Simulation summary

Crystal  Symmetry  System  Functional  Remark  Result
rhombohedral LaAlO3  R-3c  Mg on Al's site next to Si on Al's site, in its lowest form at each charge  DD-r2SCAN  rough, as the host's stress is far from linear; not checked against measurements  pressure coefficient of the transition level's height above the valence band (+2/+1) -9 meV/GPa; pressure coefficient of the transition level's depth below the conduction band (+2/+1) 0 meV/GPa
α-quartz SiO2  P3221  C on O's site next to Ga on Si's site, in its lowest form at each charge  HSE06  the pair may not be bound; depends on the cell's size; energies and stresses disagree on it; not checked against measurements  pressure coefficient of the transition level's height above the valence band (-1/-2) -172 meV/GPa; pressure coefficient of the transition level's depth below the conduction band (-1/-2) 277 meV/GPa